Compound & Space group & Case & Theory & Remark & Result \\
\hline
VMo₂CrN₄ & P-6m2 & (11-20) surface, 6.9 Å thick film & DFT-LDA & - & work function Φ 4.6 eV \\
CaMgIn & P4/nmm & (100) surface, 13.3 Å thick film & BEEF-vdW & doubtful & mean density of states in a window of roughly ±0.2 eV centred on E_F 0.587 states/eV per atom \\
Ca₂AgTeO₆ & P1 & neutral tellurium-on-calcium antisite (site 1 of 2), relative to the pure elements, supercell of 30 atoms & mBEEF & doubtful: it includes the strain energy of another functional's geometry & ΔE_f 4.5 eV \\
HfRhNiZn & I-4m2 & molybdenum replacing hafnium, 1 of 8 replaced & BLYP & doubtful: it includes the strain energy of another functional's geometry & substitutional energy 2.1 eV \\
Mo₂Pd₃ & I4/mmm & - & r2SCAN meta-GGA & - & E_form 0.0 eV per atom \\
CdHgTe₂ & I-42d & gold replacing cadmium, 1 of 8 replaced & r2SCAN meta-GGA & doubtful & M_tot per cell 0.250 Bohr magnetons; maximum spin magnetic moment on a single atom 0.038 Bohr magnetons \\
Ga₄Al₃AsSb₆ & Cm & zinc replacing gallium (site 3 of 4), 1 of 12 replaced & SOGGA & doubtful: it includes the strain energy of another functional's geometry & substitutional energy 0.5 eV \\
LiC2HO2 & P-1 & (010) surface, 14.1 Å film & N12 & - & calculated band gap E_g 3.1 eV \\